DFT results

Al5As3S3 (Pmm2), at 300 K | r2SCAN meta-GGA | phonon thermal conductivity (κ$_{ph}$) 22 W/m·K | isotopically pure lattice thermal conductivity 22 W/m·K | phonon thermal conductivity κ$_{ph}$ in grains of size 100 nm 8.9 W/m·K | phonon thermal diffusivity 14 mm²/s | constant-volume heat capacity 1.56 MJ/(m³ K) | C$_{v}$-weighted anharmonic phonon linewidth as % of frequency 0.58